Calculated properties

Within HSEsol, AgBiSn2Se4 (Cm, no. 8) is found to have a theoretical smallest direct gap of 0.49 eV, a mass per unit volume of 7.09 g/cc and a decomposition energy ΔE_d (compound minus competing phases) of 28 meV atom⁻¹.
Li5NS (I41md) was studied in DFT-HSE06, where its theoretical smallest direct gap equals 3.16 eV.